First-principles data

tetragonal CdGeN2 [No. 122], (001) facet, terminated by half a plane of N, with CdGe beneath / r²SCAN / outer atoms move out from slab middle (N) -0.08 Å